Computed values

Sc7Rh2S2 (Imm2) by r2SCAN meta-GGA → G 44.2 GPa, modulus of elasticity in tension 115 GPa, ν 0.29, mass density 4.58 g/cm^3, bulk modulus under hydrostatic loading 92.2 GPa, universal elastic anisotropy index 0.24
Y2Sc4S9 (P-3c1) by r²SCAN shifted to the HSE06 gap → photon energy at which the direct absorption coefficient reaches 1 μm⁻¹ 3.11 eV, calculated absorption onset energy minus bandgap 0.25 eV, photon energy at which the direct absorption coefficient reaches 10 μm⁻¹ 3.29 eV, absorption coefficient at 589 nm from direct transitions 0.00 per μm, ideal PCE at 0.5 μm absorber thickness (direct transitions only) 3.2 %
Sn<sub>2</sub>AgMgCa (I-4m2) by r2SCAN meta-GGA (remark: metallic, and in good metals electrons carry most of the heat) → bulk-to-shear modulus ratio 2.22, speed of sound (longitudinal) 3.91 km/s, transverse sound velocity 2.07 km/s, average sound velocity 2.32 km/s, θ<sub>D</sub> 235 K, κ<sub>min</sub> 0.52 W/(m·K)
Ba5GeBi2 (Pnma) by HSE06 hybrid DFT → calculated band gap E<sub>g</sub> 0.8 eV
AcCN<sub>2</sub>F (P2<sub>1</sub>/m) by r2SCAN meta-GGA → energy above the convex hull 7 meV atom⁻¹, cohesive energy (E<sub>coh</sub>) 6.25 eV atom⁻¹, mass density 6.48 g/cm^3, E<sub>form</sub> (SOC) -1.925 eV atom⁻¹
MnGeOTe (P2<sub>1</sub>/m) by r2SCAN meta-GGA → number of electrons in occupied 2p states per O atom 4.9, O 2p-band center vs. VBM (occupied states) -5.13 eV, number of electrons in occupied 5s states per Te atom 1.8, Te 5s-band center vs. VBM (occupied states) -11.57 eV, number of electrons in occupied 5p states per Te atom 4.8, Te 5p-band center vs. VBM (occupied states) -3.04 eV
PtSr<sub>6</sub>Ba<sub>8</sub> (R-3) by r2SCAN meta-GGA (remark: metallic, and in good metals electrons carry most of the heat) → bulk-to-shear modulus ratio 1.90, speed of sound (longitudinal) 2.33 km/s, transverse sound velocity 1.30 km/s, average sound velocity 1.44 km/s, θ<sub>D</sub> 110 K, κ<sub>min</sub> 0.18 W/(m·K)
InLuBa<sub>2</sub>Se<sub>5</sub> (Cmc2<sub>1</sub>) by r²SCAN+rVV10 → dE_g/dP -18.0 meV/GPa, calculated volume deformation potential of the band gap a<sub>V</sub> 0.73 eV, calculated derivative of the smallest direct gap with respect to ln V 0.73 eV, bulk modulus under hydrostatic loading 40.4 GPa
Ga<sub>2</sub>Zn<sub>3</sub>Ca (Immm) by r2SCAN meta-GGA → optical absorption per unit volume of a small spherical particle in water between 400 and 700 nm 10 μm²/μm³, optical absorption per unit volume of a small spherical particle in water between 700 and 1350 nm 4.1 μm²/μm³
Ga<sub>9</sub>Rb<sub>2</sub>Cs (I-4m2) by r2SCAN meta-GGA → VB1–VB2 splitting 0.43 eV
CsTl2In3F12 (R-3m) by r2SCAN meta-GGA → number of electrons in occupied 5p states per Cs atom 5.9, Cs 5p-band center vs. VBM (occupied states) -4.85 eV, number of electrons in occupied 6s states per Tl atom 1.9, Tl 6s-band center vs. VBM (occupied states) -1.18 eV, number of electrons in occupied 6p states per Tl atom 0.4, Tl 6p-band center vs. VBM (occupied states) -1.66 eV
RbNpTiO5 (C2/c) by r²SCAN+U → magnitude of the Ti quadrupole coupling constant 10.7 MHz, highest zero-field quadrupole resonance frequency of the Ti nuclei 2.24 MHz
GaCa<sub>3</sub>Sb<sub>3</sub> (Pnma) by r²SCAN+rVV10 → average QTAIM atomic volume of Ca 15.2 Å³, average QTAIM atomic volume of Ga 20.1 Å³, average QTAIM atomic volume of Sb 46.1 Å³
CaSiO3 (C2/m) by r2SCAN meta-GGA → bulk-to-shear modulus ratio 1.85, speed of sound (longitudinal) 6.85 km/s, transverse sound velocity 3.84 km/s, average sound velocity 4.27 km/s, θ<sub>D</sub> 554 K, κ<sub>min</sub> 1.5 W/(m·K); vs experiment: CaSiO3 (wollastonite, P-1): longitudinal speed of sound = 7.48 km/s, transverse speed of sound = 4.26 km/s, Debye temperature = 594 K (from elastic constants)
Mn<sub>6</sub>SrO<sub>11</sub> (Cmc2<sub>1</sub>) by r²SCAN+U → energy above the convex hull 21 meV atom⁻¹, mass density 5.16 g/cm^3
Ag<sub>2</sub>La<sub>4</sub>N (I4/mmm) by r2SCAN meta-GGA → plasma frequency 2.94 eV, root mean square (RMS) electron velocity on the Fermi surface 3.11 ×10⁵ m/s, ρλ 20.5 ×10⁻¹⁶ Ω m², ħω_p,min 1.95 eV, ω<sub>p</sub>,max 3.33 eV, ρ × λ (best axis) 16.7 ×10⁻¹⁶ Ω m²